First-principles data

We ran LDA (VWN) on Co₃NiCu₃Ag [P6̄m2, No. 187] and found that its net magnetic moment is 0.6 μB per atom. We ran PET-MAD-S 1.6 (machine-learned potential) on LaIr₃Si₂ [P6/mmm, No. 191] and found that its volume is 17 Å³ per atom. When MgZn₃O₄ [Pm, No. 6] is calculated with PBEsol+D3(BJ) (remark: doubtful: it includes the strain energy of another functional's geometry), the energy relative to the Pc order is 0.139 meV/atom. When an atomically thin sheet of ZrSnSSe₃ is calculated with revPBE, the work function is 5.8 eV. When CrNbS₄ [Cmmm, No. 65] is calculated with PET-OMat-S (machine-learned potential), the formation energy is -0.7 eV per atom. We ran DFT-PBEsol on Ga₂Al₂GeO₈ [Cm, No. 8] and found that its lattice constant a is 11.96 Å, its lattice constant b is 2.969 Å, its lattice constant c is 9.297 Å, its density is 4.817 g/cm³, its mean distance to the nearest neighbour is 1.829 Å and its β of the conventional cell is 124.6 °. We ran DFT-r2SCAN on Zr2InSi [P63/mmc] and found that its calculated band gap is 0.0 eV. We ran RPBE on ZrS2 [Pca21] (-0.75% uniaxial strain along [100]) and found that its mean electron effective mass is 0.86 electron masses. We ran DFT-PBE on Al₃ScN₄ [P4̄3m, No. 215] (+1.6% [110] uniaxial strain) and found that its volume is 12 Å³ per atom. We ran DFT-PBEsol on Ba₂TiNbO₆ [P4/mmm, No. 123] and found that its formation energy is -3.1 eV per atom. When TiGeSi [Fdd2, No. 43] (+1.6% (001) biaxial strain) is calculated with DFT-PBE, the volume is 16 Å³ per atom. When rock-salt ScSe [Fm-3m] (+2.4% uniaxial strain along [111], other dimensions held) is calculated with DFT-PBE, the lowest optical phonon at the zone centre (negative if imaginary) is 215.7 cm⁻¹. When an atomically thin sheet of W₃MoS₈ is calculated with DFT-PBEsol, the electron affinity is 3.9 eV. We ran PET-OMat-S (machine-learned potential) on SnSiO₄ [Pmmm, No. 47] (at 10 gigapascals) and found that its volume is 10 Å³ per atom. Measurements on LaCrO3 (perovskite, Pnma) find an ordered moment of 2.8 μB (for Cr). We ran MS2 on cubic lanthanum chromium oxide (remark: not the ground state) and found that its largest spin moment on one atom is 2.669 μB. We ran DFT-PBE on In2GaAl3N6 [P31m] (P31m order with 33% unlike pairs) and found that its mean electron effective mass is 0.17 electron masses.